- Ti3Pb [P63/mmc]: PBEsol lowest optical phonon at the zone centre (negative if imaginary) 64.83 cm⁻¹
- RuCu2 [P-3m1]: PET-MAD-S 1.6 (machine-learned potential) lowest optical phonon at the zone centre (negative if imaginary) 99.74 cm⁻¹
- Ba2ScBiO6 [Fm-3m]: PBEsol lowest optical phonon at the zone centre (negative if imaginary) -61.43 cm⁻¹, mean electronic relative permittivity 5.147, long-wavelength refractive index (mean over directions) 2.269, birefringence (extraordinary less ordinary index) 0.000
- Pt3Cu2 [R-3m], under 8 GPa pressure: MACE-MPA-0 (machine-learned potential) lowest optical phonon at the zone centre (negative if imaginary) 50.37 cm⁻¹
- zinc-blende ZnO, [110] axis strained uniaxially by -1.6%: LDA lowest optical phonon at the zone centre (negative if imaginary) 399.6 cm⁻¹
- α-Bi2SeO5, +1.6% (100) biaxial strain: PET-OMat-S+D3(BJ) (machine-learned potential) lowest optical phonon at the zone centre (negative if imaginary) -36.55 cm⁻¹
- Pd2AgZn [Fm-3m], under 16 GPa pressure: optB88-vdW lowest optical phonon at the zone centre (negative if imaginary) 169.4 cm⁻¹
- Ga3BP3Sb [Amm2]: PBEsol lowest optical phonon at the zone centre (negative if imaginary) 74.10 cm⁻¹
- La3SnO [Pm-3m]: AM05 lowest optical phonon at the zone centre (negative if imaginary) 94.87 cm⁻¹
- rutile (TiO2), under 2.5 GPa pressure: HSE06 lowest optical phonon at the zone centre (negative if imaginary) 91.73 cm⁻¹
- ordered In0.75Al0.25P0.75As0.25 [R3m]: r²SCAN lowest optical phonon at the zone centre (negative if imaginary) 41.33 cm⁻¹
- NaBaZr2O6 [P4/mmm]: PBEsol lowest optical phonon at the zone centre (negative if imaginary) -54.64 cm⁻¹
- CsK5Bi2 [P3m1]: PBEsol lowest optical phonon at the zone centre (negative if imaginary) 25.74 cm⁻¹
- LiScNiGe [F-43m]: PBEsol lowest optical phonon at the zone centre (negative if imaginary) 181.2 cm⁻¹, birefringence (extraordinary less ordinary index) 0.000
- CdZn2In2O6 [R3m], -3% biaxial strain in the (11-20) plane: PBEsol lowest optical phonon at the zone centre (negative if imaginary) 35.35 cm⁻¹
- InGa3P3As [R3m], -1.5% biaxial strain in the (0001) plane: CHGNet 0.3.0+D3(BJ) (machine-learned potential) lowest optical phonon at the zone centre (negative if imaginary) 28.03 cm⁻¹
- AgCuHgSnS4 [I-4], +1.5% (100) biaxial strain: r²SCAN lowest optical phonon at the zone centre (negative if imaginary) 32.16 cm⁻¹
- TiPdPtGa [F-43m]: LDA lowest optical phonon at the zone centre (negative if imaginary) 54.51 cm⁻¹
- Zr7Cr [Cmmm], with the lattice vectors of Ta7Cr: SevenNet-0 (machine-learned potential) lowest optical phonon at the zone centre (negative if imaginary) 63.47 cm⁻¹
- Ba2MoCuN [P4/mmm]: HSEsol (remark: doubtful) lowest optical phonon at the zone centre (negative if imaginary) 16.21 cm⁻¹
- K2CdSiSe4 [I-42m]: HSE06 lowest optical phonon at the zone centre (negative if imaginary) 63.79 cm⁻¹
- Mn3Mo [Immm]: r²SCAN (remark: doubtful) lowest optical phonon at the zone centre (negative if imaginary) 134.7 cm⁻¹
- PdMgSn [F-43m]: PET-OMAD-S (machine-learned potential) lowest optical phonon at the zone centre (negative if imaginary) 151.0 cm⁻¹
- 2H-CrS2, shear strain of +1.8% between the [11-20] and [0001] directions: HSE06+D3 lowest optical phonon at the zone centre (negative if imaginary) 20.20 cm⁻¹